| formula | space group | method | calculated band gap Eg [eV] |
|---|---|---|---|
| Al7N5P2 | R3m | optPBE-vdW | 0.00 |
| MgAs4Se8 | C2/m | HLE17 | 0.00 |